Calculated properties

LC-ωPBE-D3(BJ)/SMD//B3LYP-D4 run on the aqueous oxidation of the Si-Si bond of SiH(SiH3)2-SiH3 (a cluster model of silicon) by H2SO5, 3 further explicit waters, etchant at 1 mol/L, its parts already together, one-step oxidation (remark: this method missed its lab check) finished: Gibbs energy barrier at 25 °C (largest rise from the reactants or any minimum reached first) = 155.6 kJ/mol, log10 of the Eyring rate per bond in s⁻¹ (25 °C, 1 mol/L of preassociated etchant) = -14.5
r2SCAN with a full core hole run on a-In-Zn-O (cation ratio In:Zn = 1:3), O atom (neighbours Zn at 1.98 Å (which has 4 O), Zn at 1.99 Å (4 O), Zn at 2.06 Å (3 O), In at 2.10 Å (5 O); 2.74 Å from the defect) at an O vacancy (charge 0; the missing O was bonded to 2 In and 2 Zn; nearest metals Zn at 1.6 Å, Zn at 1.8 Å, In at 1.9 Å, In at 2.8 Å and Zn at 2.9 Å) (remark: such values missed their lab check; a learned potential made the glass) finished: shift of the onset of the O K-edge absorption (relative to the same atom without the defect) = -0.23 eV, shift of the centroid of the O K-edge absorption (relative to the same atom without the defect) = -0.06 eV